Simulation summary

cubic yttrium(III) oxide [Ia-3, #206], yttrium–oxygen divacancy, charge 0, spin 1/2, on the Y site with 6 O at a mean 2.28 Å, about C1 symmetry, nucleus: O with 3 Y at 2.14 to 2.19 Å, 3.27 Å from the atom with the most spin by r2SCAN on HSE06 geometries (remark: this charge is never the stable one) → quadrupole coupling eQVzz/h of ¹⁷O -1.81 MHz, net spin on the atom (in its Voronoi cell) 0.033 electrons
zinc and hafnium co-doped AlN, hexagonal BN-like polymorph with planarity enforced, 8.33% and 8.33% of cation sites respectively, Al40Zn4Hf4N48 SQS supercell, one configuration, coherent with wurtzite (0001) at 0% biaxial strain by HSE06 on r2SCAN+rVV10 geometries (remark: not checked against measurements) → energy relative to the wurtzite film 357.8 meV per formula unit
amorphous Ga-Zn oxide (Ga:Zn = 1:5), O atom (neighbours Zn at 1.96 Å (which has 4 O), Zn at 1.96 Å (4 O), Zn at 2.01 Å (4 O), Zn at 2.02 Å (4 O)), defect-free, quenched sample 7, 1 eV broadening, energy scale calibrated to ZnO's measured peak by LAK with a full core hole on r2SCAN geometries (remark: such values missed their lab check; a learned potential made the glass) → onset of the O K-edge absorption (where the cross-section reaches 0.25 Mb) 531.57 eV, centroid of the O K-edge absorption (over 528 to 548 eV) 538.86 eV, peak energy of the O K-edge absorption (1st of 3 peaks) 534.2 eV, peak energy of the O K-edge absorption (2nd of 3 peaks) 537.5 eV, peak energy of the O K-edge absorption (3rd of 3 peaks) 545.2 eV
bare Cu(100), surface Cu atom (bonded to 8 Cu, and to F of the adsorbate; 0.1 Å above the adsorbate-free surface's top heavy atom; one of 2 alike) beside adsorbed atomic F, coverage 0.99 per nm² by RPBE ΔSCF on r2SCAN+rVV10 geometries (remark: its lab check passed, but had no case like this) → core-level Cu 2p3/2 binding energy (from the Fermi level, calibrated to one measured line) 932.17 eV, core-level Cu 2p3/2 binding-energy shift (relative to the substrate's own line) -0.64 eV
initially bare β-Si3N4(10-10), after adsorbing 13.6 H per nm², removal of one surface atom as NH3(g), 1.32 nm² cell by RPBE//r2SCAN+rVV10 (remark: not checked against measurements; a rebuilt layer, which a real surface needn't reach; an upper bound) → removal energy (at the easiest site found, with any ligands taken from the surface) 0.07 eV
nickel monosilicide [Pnma, #62], magnesium atoms randomly occupying silicon lattice sites, concentration 12% on the silicon sublattice, 6.2 per 100 sites overall by GGA-PBEsol (remark: a cell changed shape, which a film might not allow) → density 5.93 g/cm³, volume change from the perfect crystal with as many sites (uncertain by 0.5 points or more) 2.1 %
SiO2/Si3N4, N atom (bonded to 3 Si at 1.70 to 1.71 Å; 3.3 Å from the defect's centre; 5.6 Å into the amorphous Si3N4 from the other interface) at a Si dangling bond (backed by three N) (charge -1; 6.9 Å into the amorphous Si3N4 from the interface) in a stack by HSE06 ΔSCF (remark: atoms' shifts narrowly missed their lab check; one small model of the interface) → core-level N 1s binding-energy shift (relative to the mean line inside the amorphous Si3N4 without the defect) -0.77 eV
intermetallic ScAl [Pm-3m, #221], Na on the Al site by optB86b-vdW on r2SCAN geometries (remark: not checked against measurements) → solution energy (against bulk Na and bulk Al) 1.81 eV
a Si dangling bond (backed by three Si) with added SH near the interface of Si2N2O on Si(001), 1.0 Å into the Si from interface 2 by HSE (remark: one site in one model; shallow levels aren't counted; a lower structure may be missing; its depth differs with its charge) → stable charge across the gap of Si 0.00 e
carbon [Fd-3m, #227], substitutional Pd atom, total spin moment of 0 μB in the +2 charge state and 1 μB in the +1 charge state by HSE (remark: such energies were too low in their lab check) → vertical emission energy if radiative (electron capture at charge +2) 4.07 eV, vertical photoionization energy (electron release from charge +1) 4.60 eV, vertical emission energy if radiative (hole capture at charge +1) 0.69 eV, vertical photoionization energy (hole release from charge +2) 1.22 eV
tetragonal P42/nmc phase of HfO2 with selenium on 3.12% of the anion sites, σ = 0, Hf32O62Se2 supercell by r2SCAN+rVV10 (remark: this method missed its lab check; the tetragonal cell is distorted, and is tetragonal only on average) → mean static permittivity (at fixed strain) 33.1, lowest principal static permittivity (at fixed strain) 19.9, middle principal static permittivity (at fixed strain) 36.1, highest principal static permittivity (at fixed strain) 43.3
hydrolysis of the Si–O bond in Si(OH)3-OAl(OH)2(H2O) (aluminum silicate cluster model) by water in aqueous solution, extra explicit H2O: 3, medium: pure water, mechanism: associative by ωB97M-V/C-PCM//B3LYP-D4 (remark: this method missed its lab check; includes the metal's uptake of water; the metal may hold too few waters; forms with a further bridge, which can be much lower, were left out) → Gibbs energy of the second transition state relative to the separated reactants (H transfer, 25 °C) 56.2 kJ/mol
cubic boron nitride, pair made of Mg on the B site and C on the B site, charge state 0 by r²SCAN (remark: such values missed their lab check) → initial-state N 1s binding-energy shift from the perfect crystal (one atom 1.0 Å from the defect's centre) -0.23 eV, initial-state N 1s binding-energy shift from the perfect crystal (mean over 2 atoms 2.0 Å from the defect's centre) 1.29 eV, initial-state N 1s binding-energy shift from the perfect crystal (mean over 2 atoms 2.2 Å from the defect's centre) -1.67 eV, initial-state N 1s binding-energy shift from the perfect crystal (one atom 2.7 Å from the defect's centre) 1.25 eV, initial-state N 1s binding-energy shift from the perfect crystal (one atom 3.0 Å from the defect's centre) -1.79 eV
a-In-Ga-O (cation ratio In:Ga = 3:1), O atom (neighbours In at 2.07 Å (which has 6 O), In at 2.10 Å (4 O), In at 2.11 Å (5 O); 2.62 Å from the defect) at an O vacancy holding one H (charge -1; as H on metal; the missing O was bonded to 4 In; nearest metals In at 1.7 Å, In at 2.3 Å, In at 2.4 Å, In at 2.7 Å and In at 3.2 Å) by r²SCAN (remark: not checked against measurements; a learned potential made the glass; it may ionize in a larger cell; metals trap two of the electrons, and in HSE06 such forms are almost never as stable as charge +1; without the cell's charged background, about 0.2 eV higher per unit of positive charge; with the core hole its sign may differ) → initial-state O 1s binding-energy shift (relative to its element's mean in the defect-free film) -0.56 eV, initial-state O 1s binding-energy shift (relative to the same atom without the defect) -0.58 eV
alpha-quartz SiO2 [P3221], Ga on Si's site next to interstitial Li, charge -1, spin 1/2, about C1 symmetry, nucleus: O with 1 Si at 1.58 Å, 1 Li at 1.80 Å and 1 Ga at 2.11 Å, 2.11 Å from the atom with the most spin by DD-PBE0 on HSE06 geometries (remark: this charge is never the stable one) → isotropic ¹⁷O hyperfine coupling a -154 MHz, axial ¹⁷O hyperfine coupling b (A∥ = a + 2b) -21.0 MHz, quadrupole coupling eQVzz/h of ¹⁷O -2.78 MHz, net spin on the atom (in its Voronoi cell) 0.141 electrons
a-In-Zn-O (cation ratio In:Zn = 1:2), O atom (bonded to 1 In and 3 Zn; 3.37 Å from the defect) at an O vacancy holding one H (charge +1; as H on metal; the missing O was bonded to 1 In and 3 Zn; nearest metals Zn at 1.9 Å, Zn at 2.0 Å, In at 2.3 Å, Zn at 2.6 Å and Zn at 3.4 Å) by LAK on r2SCAN geometries (remark: such values missed their lab check; a learned potential made the glass) → quadrupole coupling C_Q of ¹⁷O -1.73 MHz
a parallel bilayer of GaSe in AbbA BccB stacking, under a vertical pressure of 1 GPa, sites lettered from the bottom, anions in capitals by rev-vdW-DF2 with spin-orbit coupling (remark: not checked against measurements) → calculated band gap 1.27 eV
CuCl(110), reaction CuI* → Cu vacancy + CuI(g) at a top Cu atom (originally bonded to 3 Cl), 1.60 nm² cell by rev-vdW-DF2//r2SCAN+rVV10 (remark: not checked against measurements; the whole slab distorted, so it may not be the real surface) → desorption energy of the etch product 2.68 eV
an O vacancy in amorphous Ga-Zn oxide (Ga:Zn = 5:1), mean over 3 sites with 3 Ga + 1 Zn around the O site, Fermi level at the conduction band minimum, against ½O2 by HSE (remark: a learned potential made the glass; not checked against measurements) → formation energy (charge +2) 4.23 eV
Zn on Si's site near the interface of amorphous SiO2 on amorphous InGaZnO4 (model 2), 5.7 Å into the amorphous SiO2 from interface 2, at a site bonded to 4 O, Fermi level at the VBM of amorphous InGaZnO4, against hcp Zn and Si by r²SCAN (remark: one site in one model; not converged with the cell's size; not checked against measurements) → formation energy (charge 0) 8.67 eV
a-InGaZnO (In:Ga:Zn = 1:1:2), Ga atom (bonded to 4 O; 3.18 Å from the defect) at an O vacancy holding one H (charge -1; as H on metal; the missing O was bonded to 1 In, 1 Ga and 1 Zn; nearest metals Ga at 1.7 Å, In at 2.2 Å, Zn at 2.4 Å, Zn at 3.1 Å and Zn at 3.2 Å) by LAK on r2SCAN geometries (remark: such values missed their lab check; a learned potential made the glass; it may ionize in a larger cell; metals trap two of the electrons, and in HSE06 such forms are almost never as stable as charge +1) → quadrupole coupling C_Q of ⁷¹Ga -15.0 MHz
perovskite-type CaTiO3 in which lanthanum replaces 4 of the calcium atoms and scandium replaces 4 of the titanium atoms in 8 formula units, stress-free P1 structure, one SQS configuration by r2SCAN+rVV10 (remark: not checked against measurements) → mean bond length of Sc 2.077 Å, shortest bond of Sc 2.008 Å, effective coordination number of Sc 5.9, largest displacement of Sc from its ideal site 0.08 Å, largest displacement of O from its ideal site 0.65 Å
low-density amorphous InGaZnO4 (4.75 g/cm³), Zn atom (neighbours O at 1.86, 1.93, 2.05 and 2.08 Å; nearest metal In at 2.84 Å; 2.71 Å from the defect) at an O vacancy (charge +2; the missing O was bonded to 2 Ga and 2 Zn; nearest metals Ga at 1.7 Å, Zn at 2.1 Å, Ga at 2.5 Å, Zn at 2.7 Å and Ga at 3.1 Å) by HSE06 on r2SCAN geometries (remark: such values missed their lab check; a learned potential made the glass; includes a lasting rearrangement of the glass) → quadrupole coupling C_Q of ⁶⁷Zn -27.5 MHz, field-gradient asymmetry η 0.64
amorphous Ga-Zn oxide (Ga:Zn = 2:1), O atom (bonded to 2 Ga and 1 Zn; 3.33 Å from the defect) at an O vacancy holding one H (charge -1; as H on metal; the missing O was bonded to 2 Ga and 1 Zn; nearest metals Ga at 1.4 Å, Zn at 1.8 Å, Ga at 2.2 Å, Ga at 3.1 Å and Ga at 3.2 Å) by LAK on r2SCAN geometries (remark: such values missed their lab check; a learned potential made the glass; metals trap two of the electrons) → quadrupole coupling C_Q of ¹⁷O 5.03 MHz